An N atom (bonded to 3 Si at 1.63 to 1.80 Å; 3.8 Å from the defect's centre; 4.1 Å into the amorphous Si3N4 from the interface at the Ga face (0001) of GaN) at an N vacancy (charge -1; 5.5 Å into the amorphous Si3N4 from the interface at the Ga face (0001) of GaN) in a stack of Si3N4 on the polar faces of GaN was studied in r2SCAN ΔSCF on HSE06 geometries (remark: atoms' shifts narrowly missed their lab check; one small model of the interface; includes a wider rearrangement of the stack; atoms move off their sites; a bond of the stack has broken), where its defect-induced shift in the N 1s binding energy of the same atom equals -1.18 eV.
An inhibitor layer of butanethiol (bound by BuSH + NH2* → C4H9S* + NH3) on α-cristobalite SiO2(101) with 4.9 NH2 per nm² (1.63 nm² cell) was studied in rev-vdW-DF2//r2SCAN+rVV10 (remark: r2SCAN+rVV10 missed its lab check on layers' densities and losses; the slab has a lower form; this layer may not form), where its incremental reaction energy per molecule from 0 to 0.6 molecules per nm² equals -0.19 eV, its incremental reaction energy per molecule from 0.6 to 1.2 molecules per nm² equals -0.21 eV, its incremental reaction energy per molecule from 1.2 to 1.8 molecules per nm² equals -0.26 eV, its incremental reaction energy per molecule from 1.8 to 2.5 molecules per nm² equals -0.11 eV, its incremental reaction energy per molecule from 2.5 to 3.1 molecules per nm² equals -0.28 eV and its incremental reaction energy per molecule from 3.1 to 3.7 molecules per nm² equals -0.27 eV.